Calculated properties

[r²SCAN+rVV10] lone Mo atom adsorbed on Cu(110) with both in-plane lattice constants expanded by 1.5% (remark: this method missed its lab check on metal adatoms; one such structure, met by chance): adsorption energy from the free atom, once it has entered or rearranged the surface = -3.514 eV
[PBEsol] TiN in Fm-3m, [011] step on the (100) surface, unreconstructed monolayer-high step on vicinal (3 -1 1) with 4.5 Å wide terraces, second most favorable edge termination in PBEsol at the midpoint of the chemical potential range, 3-fold Ti as its least coordinated atom, N-deficient by 0.5 atoms per step repeat compared with bulk plus terraces, at the 5-fold coordinated Ti atom with a 2.53 Å bond cutoff: z − z_bulk (z along the outward normal of the vicinal surface) = -0.03 Å, average bond length change relative to bulk = -0.3 %, centre of gravity of the occupied d states referenced to the Fermi energy = -3.11 eV
[r²SCAN+rVV10] α-cristobalite SiO2(101) slab terminated by 4.9 single Si–OH groups per nm² of surface, etch step (*O)3SiF + CF4(g) → (*O)2SiF2 + *OCF3 (CF4 breaking the Si-O back bond), 1.63 nm² surface cell (remark: charges from the smooth valence density): combined Bader charge at the saddle point of the atoms originally in the gas phase = -0.08 e, total Bader charge of the gas-derived atoms in the adsorbed product state = -0.28 e
[rev-vdW-DF2//r²SCAN+rVV10] (10-10) surface of fluorinated wurtzite-type ZnO, 11.9 F atoms/nm², reaction Zn* + 2 F* + 2 NH3(g) → Zn vacancy + ZnF2(NH3)2(g) at a top Zn atom (originally bonded to 4 F and 1 O), 1.34 nm² surface cell (remark: not checked against measurements; the surface is metastable, as it has a lower form): overall energy of reaction per atom etched = 0.66 eV
[r²SCAN] amorphous oxide of In and Ga in the atomic ratio 1:1, O atom (bonded to 1 In and 2 Ga; 3.15 Å from the defect) at an O vacancy holding one H (charge +1; as H on metal; the missing O was bonded to 1 In and 2 Ga; nearest metals Ga at 1.7 Å, In at 2.2 Å, Ga at 2.8 Å, In at 3.4 Å and Ga at 3.6 Å) (remark: such values missed their lab check; a learned potential made the glass; includes a lasting rearrangement of the glass): ¹⁷O QCC (C_Q) = 4.19 MHz, quadrupolar asymmetry parameter ηQ = 0.80
[HSE06 on r²SCAN+rVV10 geometries] antipolar Pbca phase of Hf0.5Zr0.5O2 with 6.25% of the cations replaced by Y, another 3.12% by Ce and 1.56% of the O atoms removed for charge compensation, stress-free, Zr15Hf14Y2CeO63 SQS supercell, one configuration (remark: not checked against measurements): energy difference from the polar Pca2_1 phase, E − E(Pca2_1) = -2.4 meV per formula unit
[HSE06-D3(BJ)//r²SCAN+rVV10] (2×1)-reconstructed Si(100) surface with each dimer atom capped by a single F, etch step (*Si)CF3 + HF(g) → *SiF + CHF3(g) (HF breaking the last C-Si back bond; once the site has reacted with 2 F2; C in place of the reacting Si atom), 1.18 nm² surface cell (remark: r2SCAN+rVV10 missed its lab check on barriers): ΔE‡ relative to the adsorbed reactants = 2.05 eV, TS energy relative to isolated reactants = 1.80 eV, overall Ea (max. rise from any state to a later one, incl. desorption) = 2.05 eV
[r²SCAN+rVV10] Pca2_1 HfO2 (011) slab in vacuum (8 cation layers), c-axis polarization, 4 H2O added to each side of the slab, in-plane cell area 37 Å² (remark: not checked against measurements; some molecules are loosely bound and turn easily; sensitive to the arrangement of H; the k-mesh can miss a band edge): Eea relative to the bulk conduction-band edge (positively polarised face) = 0.56 eV, electron affinity from the bulk CBM at the negative polar surface = 1.88 eV
[rev-vdW-DF2] dissociation of adsorbed CHNH2 into adsorbed NH2 and CH on the Si-terminated (112) surface of tetragonal MoSi2 (remark: not checked against measurements; the surface itself rearranges): reaction energy relative to isolated adsorbed species, without coadsorbate interactions = -1.38 eV
[ωB97M-V//ωB97X-D3(BJ)] gas-phase NbF3Cl2 fragmenting into NbF3Cl and atomic chlorine (remark: not checked against measurements): D_0 = 3.34 eV
[r²SCAN+rVV10] HfO2 in the orthorhombic Pbcn structure with 3.12% Ba on the cation sublattice and 1.56% charge-compensating vacancies on the O sublattice, εxx = εyy = +3% referred to the polar phase's (111) plane, this phase's own lowest-energy orientation, one SQS realization, Hf31BaO63: average effective coordination number of Ba = 6.8, d_mean(Ba), bond length = 2.628 Å, average effective coordination number of Hf = 5.8, d_mean(Hf), bond length = 2.096 Å, average effective coordination number of O = 2.9, d_mean(O), bond length = 2.098 Å
[HSE06 ΔSCF on r²SCAN+rVV10 geometries] bare, unpassivated (0001) surface of the α polymorph of Al2O3, surface Al atom (bonded to 3 O, and to C of the adsorbate; 0.4 Å above the adsorbate-free surface's top heavy atom) beside intact adsorbed ZnEt2, adsorbed at a surface density of 0.73 × 10¹⁴ per cm² (remark: its lab check passed, but had no case like this; at best metastable, as a reacted form is lower): binding energy offset of the aluminum 2p3/2 photoemission peak from the substrate's own peak = -0.05 eV
[LAK on r²SCAN geometries] amorphous oxide of Ga and Zn in the atomic ratio 5:1, Ga atom (neighbours O at 1.84, 1.86 and 1.97 Å; nearest metal Zn at 3.02 Å; 1.81 Å from the defect) with the most spin in its sphere at an O vacancy (charge +1; the missing O was bonded to 2 Ga and 1 Zn; nearest metals Ga at 1.8 Å, Zn at 2.0 Å, Ga at 2.7 Å, Ga at 3.2 Å and Ga at 3.7 Å) (remark: a learned potential made the glass; this form is never the stable one in HSE06): atomic s spin population ρs in the PAW sphere = 0.133 electrons, p component of the local spin magnetization in the PAW sphere = 0.104 electrons, on-site d spin population (PAW sphere) = 0.001 electrons
[HSE06 ΔSCF] SiO2 on Si(001) (model 3), O atom (bonded to 2 Si at 1.62 to 1.68 Å with an angle of 118°; 3.7 Å from the defect's centre; 0.5 Å into the Si from the interface) at a Si dangling bond (backed by three Si, a centre of the Pb family) with added F (charge 0; 0.5 Å into the Si from the interface) in a stack (remark: atoms' shifts narrowly missed their lab check; one small model of the interface; includes this model's interface dipole): O 1s XPS peak shift toward higher binding energy from the average position inside the amorphous SiO2 before the defect is introduced = -1.61 eV
[HSE06] alpha-SnO in P4/nmm, Nb(Sn) (remark: this method missed its lab check): minimum stable charge state = 0.00 e
[rev-vdW-DF2] the reaction SiHN(C(CH3)(NCH(CH3)2))(CH(CH3)2)* → SiN(C(CH3)(NCH(CH3)2))(CH(CH3)2)* + H* on Co(0001): TS Si···H distance (bond cleavage) = 1.92 Å, absolute value of the transition-state imaginary frequency, frozen slab = 528 cm-1, Q_ads^TS (Bader, net) = -0.43 e, ZPE correction to Ea,fwd = -0.15 eV